{"compound": "triclinic Y3CuO6(110)", "space_group": "P-1", "system": "11.5 Å thick layer", "method": "GGA-PBEsol", "E_surf [J/m²]": 1.10}
{"compound": "VMo3Ga2C2", "space_group": "P3m1", "system": "(11-20) surface, 4.5 Å film", "method": "HSE06 hybrid DFT", "remark": "doubtful: it includes the strain energy of another functional's geometry", "E_surf [J/m²]": 2.45}